DFT results

1. HfSi₃C₄ in Amm2: DFT (LDA) (remark: doubtful: it includes the strain energy of another functional's geometry) ΔHf 0.0 eV per atom
2. VMn₂Sn in P4/mmm: SevenNet-0 (machine-learned potential) B0 119 GPa
3. Sc₂HfZr₃Al₆ in C2, Imm2 order with 33% unlike pairs: hybrid DFT (HSE06) density of states N(E) averaged over approximately EF ± 0.4 eV 0.579 states/eV per atom
4. BaSbH in P1: AM05 (remark: doubtful) electron band mass 0.17 m_e
5. PbCdSTe in R3m, at 0.5 GPa: DFT (r2SCAN) atomic volume 27 Å³/atom
6. BaPd₂Si in P6₃/mmc: DFT (r2SCAN) atomic volume 23 Å³/atom
7. V3Pd in Pm-3m: LAK (remark: doubtful: it includes the strain energy of another functional's geometry) ΔHf 0.1 eV per atom
8. Fe₇Pt₂Ni₅ in P4/mmm: DFT (r2SCAN) (remark: doubtful: it includes the strain energy of another functional's geometry) ΔHf -0.1 eV per atom